compound; symmetry; case; method; result
ScNiSi(0 1 0) surface; Pnma, No. 62; 6.0 Å slab; GGA-PBE; "avg. NN distance rNN 2.466 Å; distance between the top and bottom atomic planes of the slab 4.173 Å; shortest interatomic contact 2.358 Å"
CdZnSeTe; R3m, No. 160; -; r²SCAN; "length of lattice vector a 4.332 Å; c-axis length 21.18 Å; density ρ 5.561 g/cm³; avg. NN distance rNN 2.553 Å; shortest interatomic contact 2.451 Å"